1. amorphous InGaZnO4, O atom (bonded to 2 In, 1 Ga and 1 Zn at 1.89 to 2.37 Å), defect-free, quenched sample 7: LAK on r2SCAN geometries (remark: such values missed their lab check; a learned potential made the glass) ¹⁷O QCC (C_Q) -2.49 MHz